Simulation summary

[r²SCAN] ScTe (Fm-3m), (100) surface: work function = 3.47 eV
[r²SCAN] Sn2Ni2Sm (P4/nmm), (111) surface, non-spin-polarized: work function = 3.99 eV
[r²SCAN] Ti3Mn2Rh (P-3m1), (10-10) surface: work function = 3.78 eV
[r²SCAN] CdPd3La2 (Pnma), (001) surface: work function = 3.17 eV
[r²SCAN] V5SiC2 (Immm), (121) surface: work function = 4.13 eV
[r2SCAN+rVV10] SnPt2K2 (C2/c), (111) surface: work function = 2.28 eV
[r²SCAN] Y3GeN2 (P63/mmc), (21-30) surface: work function = 2.51 eV
[r²SCAN] Mg4YBa3 (P4/mmm), (110) surface: work function = 2.76 eV
[r2SCAN+rVV10] Sc3C (R-3m), (0001) surface: work function = 3.99 eV
[GGA-PBEsol] VGe2 (P6222), (11-20) surface: work function = 4.32 eV
[r²SCAN] EuYIn (P63/mmc), (10-12) surface: work function = 3.15 eV
[r2SCAN+rVV10] Y2ZrN (Immm), (001) surface: work function = 3.06 eV